Computed values

[DFT-r2SCAN] ReLaK2N4 (No. 82): a = 6.200 Å, lattice constant c = 8.384 Å, mass density = 4.734 g/cm^3, average nearest-neighbor distance = 2.160 Å
[DFT-r2SCAN] In3GaP3Sb (Amm2): a = 4.219 Å, lattice parameter b = 8.400 Å, lattice constant c = 11.95 Å, mass density = 4.933 g/cm^3, average nearest-neighbor distance = 2.497 Å